DFT results

Within r²SCAN+rVV10, a surface O atom (bonded to 2 Hf, and to Ti of the adsorbate; 0.8 Å below the adsorbate-free surface's top heavy atom; one of 2 alike) beside the adsorbed product of the step O-H* + Ti(OiPr)4 → O-Ti(OiPr)3* + iPrOH on OH-terminated m-HfO$_{2}$(001) (7.6 bridging OH nm⁻²) (surface concentration Γ = 0.95 nm⁻²) (remark: the product may have lower forms) is found to have a shortest O–Hf bond length of 2.05 Å, an O-Hf bond length (max) of 2.14 Å and an O–Ti(ads) bond length of 1.99 Å.